Task: estimate the r²SCAN result for Pt3RhV12 [Pmmm].
Answer: V–V nearest-neighbor distance 2.36 Å, V–Rh nearest-neighbor distance 2.65 Å and V–Pt nearest-neighbor distance 2.67 Å

Q: What does r²SCAN give for MnZn2K2S4 [C2/m]?
A: The formation energy is -1.2 eV/atom.

Task: estimate the r²SCAN result for MnHfAs [P2_1/m].
Answer: net spin magnetisation including spin-orbit coupling 0.78 μB per formula unit

Q: What does r²SCAN give for CuNb2P [P2_1/m]?
A: The mean Nb Bader volume is 14.5 Å³, the mean Cu Bader volume is 13.3 Å³ and the mean P Bader volume is 16.6 Å³.

Q: What does r²SCAN give for AgAl [R-3m]?
A: The worst-axis ρ0λ is 11.0 ×10⁻¹⁶ Ω m².

Q: What does r²SCAN give for CrSc2C3 [Pbam]?
A: The optical reflectivity R at 450 nm is 35 %, the optical reflectivity R at 550 nm is 39 %, the optical reflectivity R at 633 nm is 42 % and the optical reflectivity R at 650 nm is 43 %.

Task: estimate the r2SCAN+rVV10 result for ThSO7Te [P2_1/c].
Answer: Pugh's ratio B/G 1.68, longitudinal sound velocity vL 4.09 km/s, shear sound velocity 2.35 km/s, average elastic wave velocity vm 2.61 km/s, T_Debye 325 K and κ_min 0.86 W m-1 K-1

Task: estimate the r²SCAN result for GaIn2F6 [C2/m].
Answer: mean In Bader volume 21.2 Å³, mean Ga Bader volume 6.4 Å³ and mean F Bader volume 13.5 Å³

Q: What does r2SCAN+rVV10 give for Tl2LiPSe4 [I-4]?
A: The ΔE(VB1–VB2) is 0.61 eV.

Q: What does r²SCAN give for NbZr2HfN [P4/mmm]?
A: The 5d orbital population per Hf atom (occupied states) is 2.7, the normalized first moment of the occupied Hf 5d projected density of states about EF is -2.07 eV, the 4d orbital population per Zr atom (occupied states) is 2.9, the normalized first moment of the occupied Zr 4d projected density of states about EF is -1.92 eV, the 4d orbital population per Nb atom (occupied states) is 4.3 and the normalized first moment of the occupied Nb 4d projected density of states about EF is -1.27 eV.

Q: What does r²SCAN give for IrSc4Ge8 [Pmm2]?
A: The L* value is 78, the CIELAB red-green coordinate a* is 0.00, the b* is 0.00 and the C* value in CIELAB color space is 0.00.

Q: What does r²SCAN give for UAgBa2O6 [C2/m]?
A: The EFG tensor eigenvalue Vzz for Ag is -4.04 ×10²¹ V/m², the Ag quadrupolar asymmetry parameter ηQ is 0.53, the EFG tensor eigenvalue Vzz for Ba is -4.24 ×10²¹ V/m², the Ba quadrupolar asymmetry parameter ηQ is 0.37, the Ba quadrupolar coupling magnitude is 24.2 MHz and the frequency of the uppermost Ba NQR line is 12.4 MHz.

Q: What does r²SCAN give for RuMnNb2 [Fm-3m]?
A: The real part of the dielectric constant at a wavelength of 633 nm is -4.7 and the ε″(633 nm) is 40.

Task: estimate the r2SCAN with spin–orbit coupling result for P2TeO6F2 [P-3].
Answer: valence-band spin splitting 0.00 meV, coefficient α of the SOC-induced valence-band spin splitting 0.00 eV Å, conduction-band spin-orbit splitting ΔSO 0.79 eV, spin splitting of the conduction band 0.00 meV and coefficient α of the linear-in-k spin splitting in the conduction band 0.00 eV Å

Task: estimate the r²SCAN result for RhSc6Te2 [P-62m].
Answer: 3d orbital population per Sc atom (occupied states) 1.9, normalized first moment of the occupied Sc 3d projected density of states about EF -1.58 eV, 4d orbital population per Rh atom (occupied states) 8.4, normalized first moment of the occupied Rh 4d projected density of states about EF -3.01 eV, 5s orbital population per Te atom (occupied states) 1.7 and normalized first moment of the occupied Te 5s projected density of states about EF -12.79 eV

Task: estimate the r²SCAN result for AgRb2Cl2F2 [I4/mmm].
Answer: σ_abs/V for a small spherical nanoparticle in water at λ = 400–700 nm 6.9 μm²/μm³ and σ_abs/V for a small spherical nanoparticle in water at λ = 700–1350 nm 13 μm²/μm³

Q: What does r²SCAN give for adolfpateraite (KUO2(SO4)(OH)·H2O)?
A: The 1s orbital population per H atom (occupied states) is 0.3, the barycentre of the filled part of the H 1s band referenced to the valence band edge Ev is -6.39 eV, the 3p orbital population per S atom (occupied states) is 1.2, the barycentre of the filled part of the S 3p band referenced to the valence band edge Ev is -5.85 eV, the 2p orbital population per O atom (occupied states) is 4.7 and the barycentre of the filled part of the O 2p band referenced to the valence band edge Ev is -2.59 eV.

Q: What does r2SCAN+rVV10 give for C12H16N6NiO2S2 [P-1]?
A: The O quadrupolar coupling magnitude is 8.69 MHz, the frequency of the uppermost O NQR line is 2.44 MHz, the EFG tensor eigenvalue Vzz for S is 21.6 ×10²¹ V/m², the S quadrupolar asymmetry parameter ηQ is 0.07, the S quadrupolar coupling magnitude is 36.2 MHz and the frequency of the uppermost S NQR line is 18.1 MHz.

Q: What does r²SCAN give for Rh3LaAs [I4mm]?
A: The 4s orbital population per As atom (occupied states) is 1.5, the normalized first moment of the occupied As 4s projected density of states about EF is -12.12 eV, the 4p orbital population per As atom (occupied states) is 3.3 and the normalized first moment of the occupied As 4p projected density of states about EF is -4.63 eV.

Task: estimate the r²SCAN result for glaserite-type tripotassium sodium diselenate [P-3m1].
Answer: Pugh's ratio B/G 1.64, longitudinal sound velocity vL 4.40 km/s, shear sound velocity 2.55 km/s, average elastic wave velocity vm 2.83 km/s, T_Debye 336 K and κ_min 0.84 W m-1 K-1

Q: What does r2SCAN+rVV10 give for SnPd2Te3 [P-3m1]?
A: The 5s orbital population per Te atom (occupied states) is 1.8, the normalized first moment of the occupied Te 5s projected density of states about EF is -11.76 eV, the 5p orbital population per Te atom (occupied states) is 4.1 and the normalized first moment of the occupied Te 5p projected density of states about EF is -3.51 eV.

Q: What does r²SCAN give for Al2Co4La3 [C2/m]?
A: The DOS(EF) is 0.63 per eV per atom.

Task: estimate the r2SCAN+rVV10 result for Bi2Ba5 [C2/c].
Answer: m*h (8° off [101]) 1.0 m₀, hole mass along the b-axis 1.3 m₀ and valence-band hole effective mass at an angle of 28° to c 1.6 m₀

Task: estimate the r²SCAN result for Pd3S2 [C2/c].
Answer: plasma energy 2.39 eV, vF,rms 2.85 ×10⁵ m/s, ρλ 26.5 ×10⁻¹⁶ Ω m², lowest free-carrier plasma energy 1.95 eV, largest principal plasma frequency 2.86 eV and best-axis ρλ 19.8 ×10⁻¹⁶ Ω m²